F at the Σ9 (114)[1-10] symmetric tilt grain boundary in fcc Rh (substituting for Rh, 3.26 solute atoms per nm²) was studied in r2SCAN (remark: the solute changed the boundary's structure), where its shortest F-Rh contact equals 2.08 angstrom, its Bader charge of the F solute equals -0.66 e and its solute-induced expansion normal to the boundary (relative to the clean boundary) equals -0.03 angstrom.